Relaxed structures from a DFT study of K on Al's site in Ga3AlP4 (P-43m)

They can include metastable forms and reference structures, such as a clean host or a free molecule. Learned potentials proposed many of the starting structures, and made any amorphous part.

A periodic cell (Al11Ga36KP48, atomic moments summing to 1.1 μB), relaxed in r2SCAN:
96
Lattice="5.4595 10.9189 5.4595 5.4595 5.4595 -10.9189 -5.4595 10.9189 -5.4595" pbc="T T T"
P 1.755 18.208 -14.545
Ga 2.808 16.361 -13.526
P 4.088 12.276 -12.289
P 1.344 14.998 -12.289
P 4.078 23.195 -12.271
P 4.163 17.756 -12.213
Al 5.456 10.911 -10.92
Ga 2.728 13.643 -10.924
Al -0.005 16.372 -10.92
Al 5.496 16.358 -10.879
Ga 2.732 19.112 -10.898
P 4.068 9.556 -9.574
P 1.359 12.28 -9.562
P 6.812 12.28 -9.561
P -1.376 15.006 -9.558
P 4.097 14.997 -9.555
P 1.361 17.734 -9.559
P 4.1 20.476 -9.55
P 6.803 23.2 -9.555
Ga 2.722 10.917 -8.194
Ga 8.178 10.931 -8.183
Ga -0.019 13.628 -8.204
Ga 5.469 13.65 -8.175
Ga 2.735 16.366 -8.201
Ga 8.211 16.417 -8.156
Ga -0.001 19.102 -8.195
Ga 5.469 19.099 -8.198
Ga 2.731 21.837 -8.186
Ga 5.381 24.57 -8.205
Ga 5.369 8.29 -8.085
P 1.367 14.979 -6.86
P 4.07 6.803 -6.82
P 1.359 9.549 -6.829
P 6.824 9.609 -6.76
P -1.395 12.264 -6.814
P 4.096 12.272 -6.83
P 6.834 15.013 -6.826
P 4.107 17.723 -6.842
P 9.559 17.721 -6.814
P 1.367 20.462 -6.833
P 6.834 20.468 -6.848
P 4.095 23.176 -6.803
Ga 2.718 8.178 -5.457
Al -0.001 10.909 -5.463
Ga 2.728 13.631 -5.472
Ga -2.67 13.76 -5.48
Al 0.03 16.364 -5.52
Al 5.468 16.363 -5.463
Ga 2.75 19.096 -5.494
Ga 8.204 19.068 -5.519
Al 5.499 21.83 -5.499
Ga 2.725 24.544 -5.458
Al 0.034 5.417 -5.45
K -4.67 10.88 -5.423
Al 5.44 10.944 -5.413
Ga 8.186 13.666 -5.418
P 1.395 17.688 -4.166
P 4.162 20.444 -4.159
P 1.352 6.826 -4.09
P 4.079 9.543 -4.092
P -1.394 9.56 -4.111
P 1.358 12.277 -4.099
P 6.815 12.28 -4.078
P 4.099 14.986 -4.112
P 9.518 14.993 -4.079
P -1.307 15.071 -4.082
P 6.838 17.731 -4.113
Ga 2.796 21.844 -2.854
Ga 8.185 16.326 -2.752
Ga -0.081 18.993 -2.846
Ga 2.721 5.454 -2.733
Ga -0.018 8.184 -2.729
Ga 2.726 10.911 -2.727
Ga 0.019 13.649 -2.723
Ga 5.46 13.639 -2.719
Ga 2.747 16.348 -2.75
Ga 5.489 19.084 -2.75
P 1.749 20.005 -1.834
P 1.337 4.088 -1.388
P 4.093 6.818 -1.375
P 1.354 9.546 -1.374
P 4.091 12.274 -1.363
P 1.379 15.012 -1.368
P 6.826 14.989 -1.352
P 4.171 17.668 -1.395
Ga 2.719 8.178 -0.011
Al 5.457 10.896 -0.01
Ga 2.733 13.639 0.006
Al 0.002 16.367 -0.011
Ga 2.808 18.976 -0.001
P 4.07 9.554 1.349
P 4.093 15.024 1.345
P 1.375 12.277 1.365
P 6.795 12.279 1.358
Ga 5.372 13.616 2.741
Ga 2.729 16.37 2.714

A periodic cell (Al11Ga36KP48, atomic moments summing to 1.1 μB), relaxed in r2SCAN:
96
Lattice="5.4595 10.9189 5.4595 5.4595 5.4595 -10.9189 -5.4595 10.9189 -5.4595" pbc="T T T"
P 1.346 14.97 -12.282
K 5.449 6.204 -10.918
Ga 2.725 13.624 -10.915
Al 0.008 16.359 -10.915
Ga 2.732 19.099 -10.9
P 4.099 9.515 -9.56
P 1.367 12.262 -9.553
P -1.363 14.99 -9.56
P 4.09 14.992 -9.555
P 1.363 17.729 -9.555
P 4.088 20.474 -9.55
Ga 2.722 10.893 -8.181
Ga 0.002 13.624 -8.191
Ga 5.451 13.623 -8.186
Ga 2.732 16.365 -8.192
Ga 0 19.099 -8.193
Ga 5.443 19.098 -8.195
Ga 2.718 21.836 -8.181
Ga 5.399 24.56 -8.222
Ga 5.444 8.247 -8.061
P 4.085 6.788 -6.816
P 1.36 9.53 -6.823
P 6.838 9.615 -6.756
P -1.36 12.246 -6.835
P 4.087 12.262 -6.824
P 1.364 14.997 -6.837
P 6.818 14.97 -6.812
P 4.097 17.729 -6.831
P 1.361 20.46 -6.824
P 6.758 20.533 -6.848
P 4.073 23.2 -6.815
Ga 2.725 8.165 -5.455
Al 0.003 10.899 -5.452
Ga 2.727 13.638 -5.463
Ga -2.602 13.707 -5.474
Al 0.05 16.403 -5.479
Al 5.457 16.36 -5.47
Ga 2.744 19.104 -5.464
Al 5.423 21.865 -5.459
Al 5.44 10.941 -5.409
Ga 8.217 13.64 -5.402
Ga 8.059 19.171 -5.448
P 1.366 6.799 -4.09
P -1.36 9.51 -4.111
P 4.082 9.537 -4.093
P 1.361 12.274 -4.098
P 6.806 12.283 -4.074
P 4.094 15 -4.1
P 9.53 14.987 -4.076
P -1.296 15.077 -4.083
P 1.385 17.744 -4.112
P 6.825 17.704 -4.089
P 4.127 20.46 -4.123
P -3.636 12.661 -3.638
Ga 2.739 5.432 -2.735
Ga 0.008 8.165 -2.731
Ga 2.722 10.906 -2.731
Ga 0.016 13.642 -2.726
Ga 5.454 13.644 -2.715
Ga 8.193 16.283 -2.73
Ga -2.714 16.397 -2.715
Ga 2.739 16.378 -2.741
Ga 0.059 19.102 -2.699
Ga 5.459 19.09 -2.745
Ga 2.727 21.742 -2.727
Ga -2.642 10.81 -2.641
P 1.357 4.056 -1.36
P -1.364 6.806 -1.366
P 4.097 6.804 -1.376
P 1.367 9.533 -1.366
P 4.086 12.267 -1.366
P 1.368 15.016 -1.373
P -1.357 17.747 -1.357
P 4.104 17.741 -1.384
P 1.383 20.451 -1.385
P -1.324 12.28 -1.324
P 6.795 15 -1.334
Ga 2.697 19.103 -0.059
Al -0.003 5.44 -0.002
Ga 2.735 8.162 -0.006
Al -0.001 10.881 0
Al 5.447 10.9 -0.005
Ga 2.723 13.638 -0.019
Ga 8.175 13.632 0
Al 0 16.374 0
Al 5.458 16.404 -0.034
P 1.322 12.279 1.322
P 4.069 15.07 1.302
P 1.357 6.805 1.358
P 4.109 9.51 1.359
P 6.83 12.243 1.359
P 1.357 17.747 1.356
Ga 2.641 10.81 2.641
Ga 5.477 13.708 2.599
Ga 2.712 16.393 2.713
P 3.634 12.663 3.631

A periodic cell (Al5Ga18KP24, charge -1, atomic moments summing to 0.5 μB), relaxed in r2SCAN with forces of up to 0.20 eV/Å left:
48
Lattice="-5.4595 -5.4595 5.4595 -5.4595 5.4595 5.4595 -5.4595 0 -10.9189" pbc="T T T"
P -6.828 1.301 -6.882
Ga -8.235 2.679 -5.561
Ga -8.092 -2.622 -5.506
Al -5.419 0.038 -5.512
K -10.532 -5.055 -5.087
P -6.752 -1.282 -4.104
P -9.581 1.347 -4.118
P -8.989 -3.531 -3.512
Ga -8.208 0.021 -2.753
Ga -2.76 -0.006 -2.781
Ga -11.025 2.671 -2.763
Ga -5.483 2.722 -2.765
Ga -5.45 -2.711 -2.724
Ga -10.983 -2.62 -2.636
P -4.096 -1.377 -1.379
P -6.837 1.367 -1.395
P -9.6 4.054 -1.404
P -6.781 -4.079 -1.308
P -9.57 -1.277 -1.3
P -12.335 1.296 -1.348
Al -5.466 -0.007 -0.053
Ga -8.186 -2.693 0.008
Ga -8.216 2.713 -0.031
Al -10.957 0.034 0.059
P -9.564 -4.073 1.314
P -12.329 -1.399 1.324
P -6.82 -1.328 1.332
P -4.107 1.312 1.304
P -6.861 4.054 1.333
P -9.573 1.376 1.373
Ga -5.531 -2.766 2.695
Ga -2.767 -0.099 2.67
Ga -8.21 -0.019 2.72
Ga -5.473 2.653 2.667
Ga -13.567 -0.066 2.821
P -6.947 -4.059 3.957
P -4.102 3.949 3.977
P -9.609 -1.357 4.069
P -4.147 -1.397 4.093
P -6.854 1.33 4.071
Ga -8.226 -2.769 5.369
Al -5.48 -0.015 5.439
Al -10.925 -0.031 5.496
Ga -8.235 2.664 5.463
P -6.832 -1.398 6.762
P -9.581 1.308 6.836
P -6.936 3.958 6.839
Ga -8.235 -0.114 8.175

A periodic cell (Al5Ga18KP24, charge +1, atomic moments summing to 0.5 μB), relaxed in r2SCAN with forces of up to 0.12 eV/Å left:
48
Lattice="-5.4595 -5.4595 5.4595 -5.4595 5.4595 5.4595 -5.4595 0 -10.9189" pbc="T T T"
Ga -8.243 -0.089 -7.936
P -6.734 1.34 -6.863
P -9.606 4.058 -6.734
Ga -8.103 2.755 -5.574
Al -5.413 -0.015 -5.497
Ga -8.288 -2.693 -5.347
P -9.379 1.293 -4.178
P -9.601 -4.122 -4.14
P -6.734 -1.386 -4.119
P -12.331 -1.342 -4.033
P -12.572 3.226 -3.225
Ga -10.845 -2.725 -2.786
Ga -8.061 -0.029 -2.754
Ga -2.728 -0.042 -2.806
Ga -10.378 2.8 -2.813
P -12.536 1.622 -1.621
P -6.806 -4.026 -1.402
P -9.529 -1.301 -1.426
P -6.739 1.408 -1.436
P -3.983 -1.383 -1.288
P -9.349 4.171 -1.328
Al -5.401 0.046 -0.055
Al -10.863 0.13 -0.137
Ga -8.184 -2.68 -0.04
Ga -8.08 2.707 0.001
K -1.006 -0.249 0.266
P -12.243 -1.255 1.23
P -9.538 -4.078 1.305
P -6.82 -1.273 1.277
P -9.523 1.401 1.316
P -3.994 1.268 1.386
P -6.761 4.04 1.382
Ga -10.887 -2.649 2.626
Ga -5.438 -2.607 2.636
Ga -13.596 0.119 2.63
Ga -8.18 0.017 2.705
Ga -10.832 2.746 2.738
Ga -5.342 2.698 2.765
P -7.103 -3.736 3.763
P -9.587 -1.307 4.067
P -6.817 1.365 4.094
P -4.238 -1.356 4.23
Al -11.029 -0.015 5.406
Ga -8.247 -2.64 5.499
Al -5.552 0.04 5.544
Ga -8.255 2.485 5.562
P -9.718 1.256 6.842
Ga -8.366 -0.103 8.217

A periodic cell (Al11Ga36KP48, charge -2), relaxed in r2SCAN:
96
Lattice="5.4595 10.9189 5.4595 5.4595 5.4595 -10.9189 -5.4595 10.9189 -5.4595" pbc="T T T"
K 0.454 16.727 -15.913
P 1.343 14.996 -12.311
Al 0.015 10.912 -10.926
Ga 2.721 13.647 -10.937
Al -0.005 16.368 -10.939
Ga 2.736 19.116 -10.927
P 4.077 9.534 -9.571
P 1.37 12.281 -9.56
P -1.37 15.006 -9.563
P 4.098 14.995 -9.559
P 1.361 17.737 -9.57
P 4.092 20.479 -9.549
Ga 2.729 10.905 -8.198
Ga -0.01 13.628 -8.199
Ga 5.461 13.631 -8.184
Ga 2.737 16.37 -8.207
Ga 5.465 19.106 -8.195
Ga 2.721 21.837 -8.178
Ga 5.377 24.542 -8.204
Ga 5.456 8.263 -8.112
P 1.373 14.997 -6.857
P 4.077 6.802 -6.846
P 1.356 9.547 -6.832
P -1.384 12.262 -6.844
P 4.084 12.273 -6.82
P 6.824 14.994 -6.832
P 4.105 17.73 -6.836
P 1.362 20.46 -6.826
P 6.809 20.493 -6.839
P 4.084 23.17 -6.785
P 6.798 9.645 -6.728
Ga 2.72 8.167 -5.472
Al -0.018 10.909 -5.466
Ga 2.723 13.64 -5.463
Ga -2.653 13.722 -5.465
Al 0.075 16.413 -5.497
Al 5.471 16.358 -5.466
Ga 2.768 19.117 -5.469
Ga 8.184 19.08 -5.535
Al -0.008 5.454 -5.446
Al 5.421 10.952 -5.384
Ga 8.159 13.613 -5.429
P 1.36 6.821 -4.09
P -1.389 9.537 -4.117
P 4.062 9.536 -4.087
P 1.349 12.278 -4.099
P 4.094 15.001 -4.098
P -1.268 15.103 -4.123
P 1.412 17.741 -4.139
P 6.836 17.725 -4.111
P 4.146 20.468 -4.121
P 6.778 12.28 -4.047
P 9.439 14.907 -4.049
P -3.423 12.961 -3.425
Ga 0.033 19.076 -2.756
Ga 5.473 19.08 -2.75
Ga 2.719 21.757 -2.752
Ga 2.723 5.445 -2.731
Ga -0.015 8.188 -2.739
Ga 5.456 8.18 -2.738
Ga -2.65 10.917 -2.652
Ga 2.711 10.911 -2.724
Ga -0.009 13.657 -2.723
Ga 5.451 13.658 -2.691
Ga 8.166 16.297 -2.74
Ga -2.716 16.365 -2.718
Ga 2.741 16.378 -2.739
P 1.41 20.374 -1.474
P 1.349 4.075 -1.385
P -1.368 6.813 -1.37
P 4.1 6.814 -1.376
P 1.361 9.536 -1.362
P 4.084 12.27 -1.355
P 1.37 15.02 -1.368
P -1.366 17.744 -1.368
P 4.133 17.712 -1.377
P -1.277 12.265 -1.277
P 6.798 15.008 -1.313
Ga 2.714 19.085 -0.081
Al -0.002 5.436 -0.004
Ga 2.736 8.172 0.002
Al 0.05 10.901 0.049
Al 5.454 10.899 0.011
Ga 2.724 13.646 0.004
Ga 8.169 13.62 0.014
Al -0.003 16.384 -0.003
P 4.079 15.034 1.348
P 1.361 6.804 1.36
P 4.088 9.534 1.365
P 1.374 12.279 1.373
P 6.809 12.266 1.375
P 1.354 17.755 1.353
Ga 2.743 10.932 2.742
Ga 5.384 13.621 2.723
Ga 2.712 16.382 2.712
P 4.044 12.3 4.042

A periodic cell (Al11Ga36KP48, charge -1, atomic moments summing to 0.5 μB), relaxed in r2SCAN:
96
Lattice="5.4595 10.9189 5.4595 5.4595 5.4595 -10.9189 -5.4595 10.9189 -5.4595" pbc="T T T"
P 1.762 18.226 -14.533
Ga 2.794 16.394 -13.538
P 4.087 12.278 -12.287
P 1.345 15.006 -12.292
P 4.074 23.2 -12.274
P 4.17 17.754 -12.207
Al 0.048 10.915 -10.963
Al 5.455 10.91 -10.92
Ga 2.726 13.652 -10.928
Al -0.007 16.377 -10.924
Ga 2.728 19.118 -10.91
P 4.069 9.56 -9.567
P 1.363 12.287 -9.563
P 6.812 12.281 -9.558
P -1.376 15.008 -9.56
P 4.101 15.001 -9.555
P 1.361 17.739 -9.56
P 4.097 20.478 -9.551
P 6.804 23.207 -9.554
Ga 2.723 10.92 -8.191
Ga 8.18 10.922 -8.181
Ga -0.026 13.622 -8.204
Ga 5.47 13.652 -8.172
Ga 2.737 16.372 -8.203
Ga 8.217 16.417 -8.152
Ga 5.47 19.104 -8.197
Ga 2.731 21.842 -8.184
Ga 5.376 24.583 -8.213
Ga 5.388 8.28 -8.095
P 1.368 14.978 -6.871
P 6.84 20.474 -6.851
P 4.066 6.809 -6.822
P 1.356 9.555 -6.825
P 6.808 9.623 -6.751
P -1.406 12.266 -6.819
P 4.093 12.28 -6.824
P 6.836 15.014 -6.821
P 4.106 17.731 -6.837
P 9.561 17.723 -6.809
P 1.368 20.468 -6.829
P 4.101 23.182 -6.804
Al 0.035 5.427 -5.45
Ga 2.718 8.182 -5.457
Al -0.012 10.916 -5.463
Ga 2.726 13.64 -5.469
Al 0.045 16.37 -5.524
Al 5.47 16.368 -5.46
Ga 2.755 19.106 -5.478
Ga 8.207 19.073 -5.516
Ga 2.724 24.542 -5.457
K -4.646 10.924 -5.402
Al 5.44 10.954 -5.403
Ga 8.192 13.669 -5.407
Ga -2.673 13.752 -5.45
P 1.393 17.694 -4.171
P 4.176 20.463 -4.164
P 1.354 6.831 -4.085
P 4.075 9.55 -4.088
P -1.402 9.564 -4.109
P 1.356 12.282 -4.098
P 6.809 12.288 -4.068
P 4.095 14.997 -4.104
P 9.53 15.014 -4.098
P -1.29 15.087 -4.094
P 6.839 17.736 -4.107
Ga 8.19 16.32 -2.753
Ga -0.062 19.004 -2.834
Ga 2.777 21.807 -2.838
Ga 2.721 5.454 -2.73
Ga -0.026 8.192 -2.734
Ga 5.459 8.189 -2.734
Ga 2.721 10.915 -2.723
Ga 5.458 13.649 -2.711
Ga 0.009 13.656 -2.723
Ga 2.74 16.367 -2.743
Ga 5.479 19.091 -2.747
P 1.695 20.045 -1.795
P 1.345 4.089 -1.381
P 4.096 6.82 -1.377
P 1.353 9.545 -1.371
P 4.089 12.277 -1.359
P 1.375 15.018 -1.364
P 4.169 17.678 -1.382
P 6.826 14.994 -1.346
Ga 2.723 8.178 -0.008
Al 0.042 10.906 0.042
Al 5.457 10.9 -0.001
Ga 2.732 13.646 0.007
Al -0.002 16.379 -0.008
Ga 2.781 19.003 -0.025
P 4.1 15.026 1.345
P 4.071 9.552 1.352
P 1.379 12.279 1.371
P 6.801 12.279 1.363
Ga 5.378 13.616 2.748
Ga 2.731 16.374 2.707

A periodic cell (Al11Ga36KP48, charge +1, atomic moments summing to 0.5 μB), relaxed in r2SCAN:
96
Lattice="5.4595 10.9189 5.4595 5.4595 5.4595 -10.9189 -5.4595 10.9189 -5.4595" pbc="T T T"
Ga 2.718 10.928 -13.648
Ga 0.053 13.537 -13.575
P 1.365 14.999 -12.277
P 4.118 17.751 -12.259
Al -0.036 10.913 -10.873
Ga 2.737 13.629 -10.913
Al 5.445 16.347 -10.927
Al -0.001 16.36 -10.911
Ga 2.723 19.096 -10.907
Al 5.448 21.823 -10.913
K 4.952 5.828 -10.533
P 4.095 9.545 -9.562
P 1.367 12.275 -9.557
P 6.819 12.274 -9.558
P -1.366 15.002 -9.55
P 4.088 15.002 -9.551
P 1.356 17.733 -9.555
P 6.768 17.746 -9.595
P 4.075 20.472 -9.551
Ga 2.724 10.912 -8.185
Ga 0.007 13.636 -8.188
Ga 5.448 13.626 -8.194
Ga 2.726 16.369 -8.189
Ga -0.006 19.094 -8.184
Ga 5.429 19.098 -8.194
Ga 2.704 21.81 -8.172
Ga 5.456 8.251 -8.118
P 4.099 6.804 -6.83
P 1.362 9.543 -6.831
P 6.836 9.595 -6.78
P -1.352 12.258 -6.841
P 4.085 12.275 -6.821
P 1.362 15.009 -6.83
P 6.809 14.998 -6.82
P 4.087 17.735 -6.822
P 1.349 20.454 -6.811
P 6.753 20.523 -6.842
P 4.06 23.16 -6.777
Ga 2.715 8.174 -5.463
Al 0.004 10.908 -5.455
Ga 8.102 13.525 -5.503
Ga 2.721 13.644 -5.461
Ga -2.629 13.705 -5.517
Al 0.03 16.399 -5.467
Al 5.44 16.362 -5.46
Ga 8.09 19.197 -5.456
Ga 2.719 2.72 -5.437
Al 5.403 10.896 -5.437
Ga 2.729 19.098 -5.449
P 1.358 6.814 -4.098
P -1.36 9.527 -4.112
P 4.067 9.521 -4.085
P 6.755 12.23 -4.067
P 1.362 12.278 -4.098
P 4.08 15.008 -4.093
P -1.322 15.05 -4.09
P 6.821 17.722 -4.104
P 1.363 17.75 -4.09
P 4.081 20.461 -4.081
P -3.753 12.572 -3.814
P 9.192 14.594 -3.729
Ga 0.058 2.801 -2.831
Ga 2.735 5.459 -2.737
Ga 0.001 8.179 -2.735
Ga -2.649 10.856 -2.679
Ga 2.715 10.905 -2.73
Ga 0.01 13.644 -2.732
Ga 5.425 13.641 -2.72
Ga -2.723 16.383 -2.735
Ga 2.724 16.384 -2.733
Ga 0.056 19.141 -2.686
Ga 5.451 19.103 -2.731
Ga 2.693 21.774 -2.681
Ga 8.088 16.365 -2.631
P 1.368 4.096 -1.369
P -1.363 6.815 -1.368
P 4.093 6.812 -1.366
P 1.359 9.54 -1.366
P 4.074 12.271 -1.36
P 1.359 15.017 -1.37
P -1.35 17.734 -1.375
P 4.084 17.753 -1.377
P 6.749 14.99 -1.298
P 1.309 20.526 -1.303
Ga 2.691 19.141 -0.055
Al -0.001 5.455 -0.004
Ga 2.728 8.172 -0.006
Al 5.441 10.907 0.003
Ga 2.709 13.643 -0.012
Al 5.415 16.416 0.004
P 4.058 15.048 1.332
P 1.372 17.733 1.342
P 4.099 9.522 1.362
P 6.831 12.251 1.368
Ga 2.647 10.85 2.629
P 3.737 12.638 3.685

A periodic cell (Al11Ga36KP48, charge -2), relaxed in r2SCAN:
96
Lattice="5.4595 10.9189 5.4595 5.4595 5.4595 -10.9189 -5.4595 10.9189 -5.4595" pbc="T T T"
P 1.373 15.04 -12.313
Al 0.009 10.869 -10.863
Ga 2.724 13.663 -10.936
Al -0.005 16.377 -10.938
Al 5.462 16.384 -10.912
Ga 2.734 19.123 -10.92
Al 5.46 21.859 -10.914
P 4.101 9.553 -9.566
P 1.373 12.292 -9.562
P -1.368 15.021 -9.563
P 4.096 15.012 -9.558
P 1.361 17.746 -9.566
P 6.801 17.745 -9.563
P 4.09 20.491 -9.55
Ga 5.538 8.214 -8.21
Ga 2.741 10.917 -8.207
Ga 0 13.645 -8.2
Ga 5.47 13.652 -8.183
Ga 2.738 16.384 -8.197
Ga 5.46 19.12 -8.191
Ga 2.718 21.85 -8.175
Ga 8.158 21.856 -8.182
Ga 5.45 24.481 -8.104
P 4.115 6.838 -6.853
P 1.367 9.557 -6.835
P 6.825 9.596 -6.797
P -1.359 12.298 -6.833
P 4.091 12.281 -6.827
P 1.373 15.011 -6.845
P 6.839 15.026 -6.833
P 4.107 17.742 -6.827
P 1.362 20.468 -6.818
P 6.8 20.5 -6.822
P 4.1 23.116 -6.72
Ga 2.711 8.16 -5.479
Al -0.007 10.921 -5.47
Ga 8.108 13.564 -5.457
Ga 2.734 13.651 -5.461
Al 0.034 16.389 -5.476
Al 5.476 16.374 -5.456
Ga 2.75 19.112 -5.457
Ga 8.214 19.113 -5.535
Al 5.388 10.865 -5.445
Ga -2.689 13.694 -5.443
K 10.533 15.959 -4.955
P 1.345 6.825 -4.093
P 4.04 9.511 -4.085
P -1.374 9.569 -4.105
P 6.718 12.198 -4.096
P 1.361 12.287 -4.1
P -3.98 12.41 -4.065
P 4.102 15.011 -4.094
P -1.318 15.066 -4.097
P 1.388 17.73 -4.127
P 6.847 17.751 -4.115
P 4.125 20.446 -4.078
P 8.87 14.332 -3.418
Ga -2.715 11.003 -2.754
Ga 2.722 5.463 -2.733
Ga -0.011 8.205 -2.74
Ga 5.458 8.187 -2.728
Ga 2.717 10.919 -2.719
Ga 5.465 13.646 -2.706
Ga 0.004 13.663 -2.727
Ga -2.71 16.399 -2.721
Ga 2.742 16.384 -2.733
Ga 8.104 16.371 -2.651
Ga 0.077 19.129 -2.74
Ga 5.474 19.078 -2.729
Ga 2.739 21.818 -2.736
P 1.371 4.103 -1.376
P -1.365 6.832 -1.367
P 4.099 6.822 -1.367
P 1.357 9.553 -1.358
P 4.085 12.28 -1.352
P 1.368 15.029 -1.363
P 4.12 17.723 -1.362
P -1.341 17.771 -1.374
P 1.432 20.46 -1.443
P -1.337 12.296 -1.34
P 6.733 15.033 -1.26
Ga 2.735 19.137 -0.077
Al 0.004 5.455 -0.007
Ga 2.743 8.197 0.008
Al 5.46 10.917 0.017
Ga 2.715 13.65 0.011
Ga 8.174 13.639 0.001
Al 5.39 16.379 0.063
P 1.373 17.777 1.345
P 1.366 6.828 1.36
P 4.097 9.558 1.377
P 6.821 12.289 1.373
P 4.045 15.03 1.388
Ga 2.758 10.988 2.738
Ga 5.43 13.656 2.727
P 4.088 12.344 4.042

A periodic cell (Al11Ga36KP48, charge -1, atomic moments summing to 0.5 μB), relaxed in r2SCAN:
96
Lattice="5.4595 10.9189 5.4595 5.4595 5.4595 -10.9189 -5.4595 10.9189 -5.4595" pbc="T T T"
Ga 0.037 13.565 -13.558
P 1.39 15.017 -12.279
Ga 2.649 8.31 -10.914
Al -0.03 10.932 -10.869
Ga 2.742 13.648 -10.916
Al 0.009 16.364 -10.921
Ga 2.732 19.115 -10.929
P 1.372 17.744 -9.564
P 4.09 20.487 -9.562
P 4.12 9.548 -9.545
P 1.379 12.288 -9.547
P -1.356 15.007 -9.55
P 4.108 15.006 -9.547
Ga 0.029 8.174 -8.197
Ga 5.549 8.165 -8.197
Ga 2.749 10.919 -8.186
Ga 0.006 13.635 -8.177
Ga 5.49 13.647 -8.184
Ga 2.74 16.38 -8.196
Ga 0.011 19.102 -8.188
Ga 5.446 19.122 -8.198
Ga 2.726 21.838 -8.181
Ga 2.726 5.405 -8.117
P 4.123 6.823 -6.829
P 1.388 9.544 -6.827
P 6.825 9.584 -6.805
P -1.356 12.28 -6.817
P 4.109 12.292 -6.822
P 1.381 15.01 -6.835
P 6.866 15.011 -6.806
P 4.111 17.74 -6.827
P 1.369 20.468 -6.818
P 6.75 20.557 -6.836
P 4.078 23.161 -6.762
K 10.218 16.551 -5.637
Ga 2.726 2.729 -5.454
Al -0.01 5.502 -5.471
Ga 2.742 8.166 -5.462
Al 0.009 10.91 -5.468
Ga 2.735 13.645 -5.456
Al 0.024 16.377 -5.474
Al 5.483 16.379 -5.462
Ga 2.747 19.105 -5.456
Al 5.43 10.895 -5.446
Ga -2.704 13.634 -5.402
Ga 8.182 13.575 -5.402
P 1.367 6.828 -4.087
P 4.08 9.534 -4.084
P -1.361 9.564 -4.103
P 6.765 12.238 -4.08
P -4.046 12.305 -4.086
P 1.362 12.285 -4.097
P -1.329 15.045 -4.096
P 4.106 15.017 -4.104
P 1.378 17.73 -4.126
P 6.873 17.721 -4.099
P 4.125 20.448 -4.092
P 9.366 14.716 -3.794
Ga 0.088 2.828 -2.819
Ga -2.738 10.955 -2.757
Ga -2.732 5.481 -2.732
Ga 2.745 5.463 -2.728
Ga -0.004 8.201 -2.739
Ga 2.725 10.919 -2.731
Ga 5.451 13.647 -2.721
Ga 0.002 13.656 -2.728
Ga -2.702 16.381 -2.713
Ga 2.742 16.388 -2.742
Ga 0.091 19.116 -2.707
Ga 2.75 21.777 -2.7
P -1.349 6.824 -1.363
P 4.105 6.83 -1.362
P 1.37 9.55 -1.367
P -1.366 12.289 -1.373
P 4.093 12.275 -1.357
P 1.371 15.03 -1.373
P 4.116 17.748 -1.389
P -1.337 17.755 -1.362
P 1.412 20.458 -1.376
P 1.4 4.103 -1.345
P 6.772 15.009 -1.314
Al 0.009 5.457 0.001
Ga 2.741 8.191 0.01
Al -0.039 10.905 -0.043
Al 5.469 10.921 0.009
Ga 2.729 13.659 -0.015
Al 0.014 16.39 0.007
Ga 2.74 19.13 -0.044
P 1.286 12.3 1.281
P 4.086 15.071 1.322
P 1.382 6.816 1.368
P 4.119 9.549 1.375
P 6.853 12.262 1.375
P 1.387 17.756 1.355
Ga 2.642 10.91 2.608
P 3.621 12.827 3.544

A periodic cell (Al11Ga36KP48, charge -1, atomic moments summing to 0.5 μB), relaxed in r2SCAN:
96
Lattice="5.4595 10.9189 5.4595 5.4595 5.4595 -10.9189 -5.4595 10.9189 -5.4595" pbc="T T T"
P 1.917 18.317 -14.454
Ga 2.842 16.353 -13.531
P 4.082 12.273 -12.292
P 1.335 15.004 -12.31
P 4.093 23.212 -12.28
P 4.171 17.763 -12.201
Al 5.452 10.907 -10.922
Ga 2.718 13.644 -10.936
Al -0.01 16.374 -10.931
Al 5.495 16.359 -10.878
Ga 2.733 19.122 -10.888
Al 5.452 21.845 -10.92
P 4.073 9.541 -9.576
P 1.358 12.281 -9.567
P 6.81 12.279 -9.564
P -1.379 15.009 -9.566
P 4.085 14.999 -9.563
P 1.353 17.738 -9.561
P 6.82 17.739 -9.554
P 6.807 23.218 -9.566
P 4.095 20.486 -9.538
Ga 2.72 10.91 -8.197
Ga 8.196 10.953 -8.176
Ga -0.017 13.632 -8.205
Ga 5.453 13.643 -8.184
Ga 2.733 16.373 -8.199
Ga 8.193 16.393 -8.18
Ga 5.462 19.103 -8.191
Ga 2.717 21.84 -8.174
Ga 8.163 21.84 -8.21
Ga 5.372 24.54 -8.207
Ga 5.413 8.303 -8.076
P 1.365 14.991 -6.856
P 9.499 17.755 -6.874
P 4.071 6.801 -6.845
P 1.347 9.55 -6.835
P -1.391 12.261 -6.842
P 4.08 12.274 -6.826
P 6.815 15 -6.833
P 4.098 17.733 -6.833
P 1.357 20.463 -6.823
P 6.806 20.493 -6.84
P 4.079 23.177 -6.785
P 6.828 9.637 -6.742
Ga 2.708 8.173 -5.471
Al -0.016 10.915 -5.465
Ga 2.725 13.645 -5.463
Ga -2.623 13.763 -5.498
Al 0.054 16.399 -5.503
Al 5.461 16.361 -5.466
Ga 2.749 19.11 -5.467
Ga 8.177 19.076 -5.537
Al 5.463 21.826 -5.471
Al 5.411 10.941 -5.4
Ga 8.141 13.611 -5.437
K -5.022 11.171 -5.026
P 1.347 6.821 -4.097
P -1.396 9.545 -4.12
P 4.058 9.531 -4.091
P 1.353 12.279 -4.102
P 6.774 12.263 -4.061
P 4.091 15.003 -4.096
P -1.287 15.096 -4.085
P 1.393 17.722 -4.142
P 6.825 17.734 -4.114
P 4.132 20.466 -4.124
P 9.407 14.89 -4.033
Ga 0.014 19.068 -2.776
Ga 5.459 19.085 -2.752
Ga 2.708 21.766 -2.768
Ga 2.716 5.451 -2.735
Ga -0.023 8.185 -2.738
Ga 5.451 8.186 -2.73
Ga 2.714 10.913 -2.722
Ga 0.024 13.661 -2.721
Ga 5.446 13.65 -2.704
Ga 8.146 16.306 -2.746
Ga 2.737 16.379 -2.737
P 1.422 20.344 -1.512
P 1.339 4.081 -1.383
P 4.088 6.815 -1.374
P 1.35 9.541 -1.371
P 4.082 12.272 -1.357
P 1.373 15.025 -1.359
P 4.127 17.717 -1.376
P 6.791 15.006 -1.322
Ga 2.707 19.08 -0.082
Ga 2.728 8.184 -0.002
Al 5.448 10.902 0.009
Ga 2.723 13.643 0.007
Ga 8.162 13.625 0.007
Al 5.442 16.367 0.008
P 4.079 9.54 1.36
P 6.801 12.274 1.371
P 4.074 15.034 1.351
Ga 5.375 13.617 2.722
